Simulation summary

HSE06@PBE gives Ga5Al3Te8 (space group P3m1) a calculated band gap E_g of 0.82 eV.
HSE06@PBE gives monoclinic InGaAl2P4 (space group No. 8) a calculated band gap E_g of 2.14 eV.
GLLB-SC predicts that InScN2 (space group P3m1) (at 12 GPa) has a calculated band gap E_g of 1.40 eV.
HSEsol gives hexagonal BSb (boron antimonide) (space group No. 194) a calculated band gap E_g of 0.00 eV.